Calculated properties

Nb3Al5 [Cmmm] / r2SCAN (remark: without LO-TO splitting) / top optical phonon: 355 cm-1